DFT results

At the phonons at Γ and the response to a field (r²SCAN+rVV10) level, InCsAs$_{4}$ [C2] (temperature: 600, bands: hse06, carriers: electrons, doping: 19) shows a relative permittivity ε$_{r}$ (static, AMSET input) of 10.6 and an effective polar optical phonon energy of 11 meV.
According to phonons at Γ and the response to a field (r²SCAN+rVV10), Ag2ZnSiTe4 [I-4] (temperature: 900, bands: hse06, carriers: holes, doping: 19) has a relative permittivity ε$_{r}$ (static, AMSET input) of 11.1 and an effective polar optical phonon energy of 22 meV.
At the phonons at Γ and the response to a field (r²SCAN+rVV10) level, kawazulite (Bi$_{2}$Te$_{2}$Se) (temperature: 600, bands: hse06, carriers: holes, doping: 19) shows a relative permittivity ε$_{r}$ (static, AMSET input) of 60.1 and an effective polar optical phonon energy of 18 meV.
At the phonons at Γ and the response to a field (r²SCAN) level, half-Heusler BiNiSc [F$\bar{4}$3m] (temperature: 300, bands: hse06, carriers: holes, doping: 19) shows a relative permittivity ε$_{r}$ (static, AMSET input) of 23.7 and an effective polar optical phonon energy of 29 meV.